We ran r2SCAN on a B substitutional on C in C1 Cl1 O2 Pb1 [C2/m, monoclinic] (1 in 8) and found that its net spin magnetic moment per cell is 1 μB and its maximum site-projected spin moment is 0.115 μB.
When the (001) surface of MnGaGe [I4/mmm] (23.0 Å film) is calculated with PBEsol, the work function φ is 4.78 eV.
When In2Ga2SSe3 [Pm] is calculated with rev-vdW-DF2, the arithmetic mean of the Voigt and Reuss shear moduli is 16.05 GPa, the Hill Young's modulus E_H is 40.28 GPa and the Poisson's ratio ν_H in the Hill approximation is 0.255.
When a nanosheet of Bi4 Sb2 Se4 Te5 [Cm, monoclinic] (1 layer) is calculated with rVV10, the average electron effective mass is 0.10 m₀.
When a neutral Sn-on-S antisite defect (next to 4 Hg and 2 Sn) in Hg1 S3 Sn2 [I4/mmm, tetragonal] (30-atom cell, from the pure elements) is calculated with r²SCAN+SOC (remark: doubtful: it includes the strain energy of another functional's geometry), the E_form is -0.23 eV.
We ran HSE06 on a neutral O-site vacancy (site 2 of 2) in Cd1 O3 Sr2 [Immm, orthorhombic] (30-atom cell, from the pure elements) and found that its E_form is 4.53 eV.
We ran LDA on an In1 Sb1 Te4(0 1 0) slab [C2/m, monoclinic] (8.6 Å film) and found that its work function φ is 4.91 eV.
We ran LDA on the (10-11) surface of MgBe2P2 [P-3m1] (14.0 Å film) and found that its conduction band minimum below the vacuum level is 3.41 eV.
We ran TPSS on C substituting for N (site 2 of 3) in Sc4In3N7 [R3] (1 in 14) and found that its calculated widest gap in the density of states around E_F is 1.498 eV and its calculated energy gap between occupied and unoccupied states is 0.000 eV.
We ran PBEsol on Bi1 Cd4 Na4 P2 Sb1 [Pm, monoclinic] and found that its mass per unit volume is 5.233 g cm⁻³, its average nearest-neighbor distance is 2.787 angstrom, its length of lattice vector a is 8.146 angstrom, its cell length b is 4.724 angstrom, its lattice parameter c is 8.174 angstrom and its conventional-cell β is 109.5 deg.
We ran HSE06 on a neutral Si-site vacancy (site 3 of 4) in C5 Ge2 Si7 [Imm2, orthorhombic] (28-atom cell, from the pure elements) (remark: doubtful: it includes the strain energy of another functional's geometry) and found that its E_form is 0.76 eV.
When an As substitutional on S (next to 6 Mg) in Cd1 Mg6 S8 Zn1 [P4/mmm, tetragonal] (1 in 16) is calculated with r2SCAN (remark: doubtful), the net spin magnetic moment per cell is 0.333 μB and the maximum site-projected spin moment is 0.141 μB.
We ran r²SCAN+D3(BJ) on a neutral Cu interstitial defect in La1 O6 Sc3 [R3, rhombohedral] (40-atom cell, from the pure elements) (remark: doubtful: it includes the strain energy of another functional's geometry) and found that its E_form is 4.49 eV.
We ran r2SCAN on a neutral Ni vacancy in AgCuNiSn [R-3m] (32-atom cell) and found that its density of states within about 0.4 eV of the Fermi energy is 0.393 states/eV per atom.
We ran PET-OMAD-S (machine-learned potential) on Sn2GeTeSe3 [Cm] and found that its formation energy is -0.27 eV atom⁻¹.
We ran PBEsol on Al4 Ca1 Mg1 [F-43m, cubic] and found that its Poisson's ratio ν_H in the Hill approximation is 0.311.
When a Cr1 H6 Rb3(1 1 0) slab [Fm-3m, cubic] (6.2 Å film) is calculated with PBEsol, the net magnetic moment μ is 0.30 μ_B/atom.
When Pb4 Se2 Sn1 Te3 [Imm2, orthorhombic] is calculated with HSE12s, the calculated E_g^dir is 0.633 eV.
We ran HSE06 on Au1 Cr1 Pd3 [C2/c, monoclinic] (remark: not the ground state) and found that its net magnetic moment μ is 0.80 μ_B/atom.
We ran LAK on a nanosheet of Hf2 S5 Se1 Ti1 and found that its ionization energy is 6.44 eV.
We ran r2SCAN on the (100) surface of TaCoNi2 [I-4m2] (5.4 Å film) and found that its density of states within about 0.2 eV of the Fermi energy is 1.228 states/eV per atom.
When a Ni1 P2 Si1(11-20) slab [P3m1, trigonal] (3.4 Å film) is calculated with HSE03, the work function φ is 5.37 eV.
We ran PBEsol on a Br substitutional on Cl in elpasolite Cs2NaYbCl6 (1 in 24) and found that its length of lattice vector a is 10.61 angstrom, its ⟨d_NN⟩ (dopant site, 2-fold coordination) is 2.744 angstrom and its lattice volume change on a per-atom basis is 0.768 %.
We ran PBEsol on the (110) surface of Sr2Ir [Fm-3m] (7.6 Å film) and found that its γ_surf is 0.71 J/m2.
When a neutral Cu vacancy (4-fold site) in Sr2Cu6As5 [I4/mmm] (26-atom cell, from the pure elements) is calculated with r2SCAN, the E_form is -0.09 eV.
We ran BEEF-vdW on Co1 Fe1 Ga1 [I4mm, tetragonal] and found that its density of states within about 0.2 eV of the Fermi energy is 0.705 states/eV per atom, its average Fermi velocity is 3.438 10⁵ m/s, its degree of spin polarisation around E_F is -42.43 % and its maximum site-projected spin moment is 2.284 μB.
We ran HSE06+D3(BJ) on Mg substituting for Bi in tetradymite-type Bi2Te2Se [R-3m] (1 in 14) and found that its substitutional energy is -0.87 eV.
When MgTe [F-43m] is calculated with HSE06, the length of lattice vector a is 6.464 angstrom. In the lab, MgTe (F-43m) shows a = 6.42 Å (zincblende).
We ran rev-vdW-DF2 on a Si substitutional on As (4-fold site) in As2 Ir1 La1 Rh1 [Cmme, orthorhombic] (1 in 12) (remark: doubtful: it includes the strain energy of another functional's geometry) and found that its substitutional energy is -0.59 eV.
We ran PBEsol+SOC on a Ba2 Ni2 Rh1(10-10) slab [R-3m, rhombohedral] (3.7 Å film) (remark: doubtful: a label or description may not fit the structure that was computed) and found that its work function φ is 2.14 eV.
We ran HSE06 on Ba1 O8 Pb3 V2 [Amm2, orthorhombic] (remark: doubtful: the cells may differ in a second way, such as a distortion that only some of them made, so their differences needn't come from the stated change) and found that its calculated E_gap is 1.92 eV.
When an As3 B1 Ga3 N1(0 1 0) slab [Cm, monoclinic] (9.1 Å film) is calculated with HSE06, the conduction band minimum below the vacuum level is 4.05 eV.